Ba6Mo5O20(BO3) [P-1] / r2SCAN+U / density: 4.70 g/cm³ / energy above competing phases: 40 meV/atom
ordered Cs0.25K0.75MgF3 [Cmcm] / r2SCAN+rVV10 / shear modulus: 40 GPa / Young's modulus: 101 GPa
MgHfPtZn [F-43m] / r2SCAN meta-GGA / volume: 16.9 Å³ per atom
La2SnO [Cmcm] / r2SCAN meta-GGA / density: 6.18 g/cm³ / energy above competing phases: 16 meV/atom / cohesive energy: 5.56 eV/atom / states at Fermi level: 0.09 per eV per atom
U2Tc3Si5 [P4/mnc] / r2SCAN meta-GGA / density: 9.18 g/cm³ / energy above competing phases: -32 meV/atom / cohesive energy: 5.91 eV/atom / states at Fermi level: 0.69 per eV per atom
Zr5Ge4 [Cmce], dilute Cu solute / r2SCAN meta-GGA / heat of solution of Cu: 1.24 eV / heat of solution of Cu at saturation: 1.40 eV / change of volume by one atom of Cu: -1.1 Å³ / excess of the heat at saturation over that from the element: 0.16 eV
In11Ga12Sn2P23 [P3m1] / HSE06 hybrid DFT / energy of formation: -0.35 eV per atom
Hf5Pt2Cu3In3Sn2 [R3m] / HSE06 hybrid DFT / calculated least direct gap: 0.94 eV / calculated band gap with spin-orbit coupling: 0.30 eV
KVO3(010) surface [Pbcm] / r2SCAN+U+rVV10 / surface energy: 0.44 J/m²
ordered GeSe0.5S0.5(10-14) surface [R3m] / r2SCAN+rVV10 / surface energy: 0.36 J/m²
TlVSiO5 [P3121] / r2SCAN+rVV10 / net moment: 0.00 μB per atom
Ba3HfSn2O9 [P4/mmm] / r2SCAN meta-GGA / volume: 14.3 Å³ per atom
Hf3TaNi4InSn3 [P-4m2] / r2SCAN meta-GGA / shear modulus: 86 GPa / Young's modulus: 214 GPa
W4As3S8 [P-3] / vdW-DF-cx / density: 6.73 g/cm³ / energy above competing phases: 24 meV/atom
La2CrRuO6(010) surface [P21/c] / r2SCAN meta-GGA / surface energy: 1.36 J/m²
YCoAl [Pnma] / r2SCAN meta-GGA / density: 5.39 g/cm³ / energy above competing phases: 39 meV/atom / cohesive energy: 4.49 eV/atom / states at Fermi level: 0.42 per eV per atom
Sr(HF2)2 [Fddd], (120) surface / r2SCAN meta-GGA / surface energy: 0.36 J/m²
MgPt5Ag2(001) surface [P2/m], slab: large / the study of adsorption in BEEF-vdW (on RPBE's structures) / spread of the adsorption energy of H2O over BEEF-vdW's ensemble: 0.11 eV / spread of the adsorption energy of NH3 over BEEF-vdW's ensemble: 0.16 eV / spread of the adsorption energy of H2O less that of NH3 over BEEF-vdW's ensemble: 0.13 eV
GdHO [F-43m] / r2SCAN meta-GGA / calculated band gap: 3.54 eV
Ta2ReAu [P4/nmm] / r2SCAN meta-GGA / net moment: 0.00 μB per atom
LiBaP [P63/mmc] / HSE06 hybrid DFT / calculated band gap: 1.69 eV
Ga5O6(BO3) [Cmc21] / HSE06 hybrid DFT / energy of formation: -2.06 eV per atom
Cs6Cu12ScTi2Mo2ReTe8Se12S4 [C2], (021) surface / r2SCAN meta-GGA (remark: may be polar) / surface energy: 0.31 J/m²
rooseveltite (BiAsO4) / r2SCAN meta-GGA / energy of formation: -1.42 eV per atom [experiment: BiAsO4 (phase not stated): formation enthalpy -795.21 kJ/mol (298.15 K)]